compound, symmetry, theory, remark, result
AlCl3, #12, DFT-HSE06, -, theoretical band gap 6.6 eV
Cr3RuRh2, #123, DFT-r2SCAN, -, mean Bader basin volume (Cr) 10.4 Å³; mean Bader basin volume (Ru) 16.6 Å³; mean Bader basin volume (Rh) 16.7 Å³
Lu2Cu2In, P4/mbm, DFT-r2SCAN, "metallic, and in good metals electrons carry most of the heat", electronic thermal conductivity by Wiedemann Franz at 300 K 25 W/(m K); bulk over shear modulus 2.03; longitudinal sound speed 3.78 km/s; transverse sound speed 2.06 km/s; mean sound speed 2.30 km/s; Debye temperature 254 K; minimum lattice thermal conductivity 0.60 W/(m K)
Rb3Sm2YO6, C2/m, DFT-r2SCAN, -, volume 18 Å³ per atom
Ba2Ga5Sn3, #115, DFT-r2SCAN, -, colour CIELAB (L*) 83; colour CIELAB (a*) -1; colour CIELAB (b*) 0.00; colour CIELAB (C*) 1
Ca2ZnO2Br2, I4/mmm, r2SCAN+rVV10, -, formation energy -2.4 eV per atom
Ba7Ir(BO3)6, #148, DFT-r2SCAN, -, mean Bader basin volume (Ba) 24.0 Å³; mean Bader basin volume (Ir) 12.9 Å³; mean Bader basin volume (B) 1.7 Å³; mean Bader basin volume (O) 15.5 Å³
MgMo2O7, #14, r2SCAN shifted to the HSE06 gap, "The DFT code lacked the memory to interpolate this spectrum, and summed it over its coarse mesh of k-points alone, so its values can be far off", onset of direct absorption at 1 per μm 5.17 eV; theoretical onset above band gap 0.06 eV; onset of direct absorption at 10 per μm 5.35 eV; direct absorption at 589 nm 0.00 per μm; efficiency of an ideal solar cell 0.5 μm thick by direct absorption 0.0 %
Th5GeSe4, #71, r2SCAN+rVV10, -, width of hyperbolic range 0.00 eV; mean interband ε2 from 800 to 2500 nm 28
CaNiIr2Al4, #166, DFT-r2SCAN, -, absorption of a small sphere in water (400 to 700 nm) 24 μm²/μm³; absorption of a small sphere in water (700 to 1350 nm) 5.3 μm²/μm³
SrGaIrO5, C2/c, DFT-r2SCAN, elastically unstable, density 6.85 g/cm³
Fe2PdPt8, #12, DFT-r2SCAN, -, magnetic moment 0.9 μB per atom
Ca3ScAl8, #160, DFT-r2SCAN, -, nearest neighbours (Al–Al) 2.74 Å; nearest neighbours (Ca–Al) 3.20 Å; nearest neighbours (Sc–Al) 3.20 Å
MgCuGe, #139, DFT-r2SCAN, -, absorption of a small sphere in water (400 to 700 nm) 21 μm²/μm³; absorption of a small sphere in water (700 to 1350 nm) 5.3 μm²/μm³
Mg2Rh3Sn, Cmmm, DFT-r2SCAN, -, nearest neighbours (Rh–Sn) 2.68 Å; nearest neighbours (Mg–Rh) 2.70 Å
Zr2SiSb3, #115, DFT-r2SCAN, -, reflectance (450 nm) 53 %; reflectance (550 nm) 57 %; reflectance (633 nm) 53 %; reflectance (650 nm) 51 %
Rb2Zr6O13, #12, DFT-r2SCAN, -, formation energy -3.4 eV per atom
Ca2Ag, #189, DFT-r2SCAN, -, plasma frequency 3.53 eV; rms Fermi velocity 4.39 ×10⁵ m/s; resistivity times mean free path 18.4 ×10⁻¹⁶ Ω m²; lowest plasma frequency 3.22 eV; highest plasma frequency 4.09 eV; resistivity times mean free path along best axis 14.6 ×10⁻¹⁶ Ω m²
Y2ZnGa, P4/mmm, DFT-r2SCAN, -, interband ε2 (3 eV) 16; interband ε2 (5 eV) 5.3
SrY2Zn6, P6/mmm, DFT-r2SCAN, -, nearest neighbours (Zn–Zn) 2.50 Å; nearest neighbours (Y–Zn) 3.15 Å; nearest neighbours (Sr–Zn) 3.21 Å
MgTaRu2, #123, DFT-r2SCAN, "metallic, and in good metals electrons carry most of the heat", bulk over shear modulus 1.95; longitudinal sound speed 5.28 km/s; transverse sound speed 2.91 km/s; mean sound speed 3.25 km/s; Debye temperature 389 K; minimum lattice thermal conductivity 1.0 W/(m K)
Nb2SeS3, R-3m, r2SCAN+rVV10, -, mean Bader basin volume (Nb) 12.4 Å³; mean Bader basin volume (Se) 26.7 Å³; mean Bader basin volume (S) 24.1 Å³
La2Au4Ge3Bi, #115, DFT-r2SCAN, -, mean Bader basin volume (La) 23.2 Å³; mean Bader basin volume (Au) 24.4 Å³; mean Bader basin volume (Ge) 18.9 Å³; mean Bader basin volume (Bi) 26.0 Å³
Ba3BPS7, #62, r2SCAN + spin-orbit coupling, -, valence spin splitting 0.00 meV; valence spin splitting coefficient α 0.00 eV Å; conduction spin splitting 0.00 meV; conduction spin splitting coefficient α 0.00 eV Å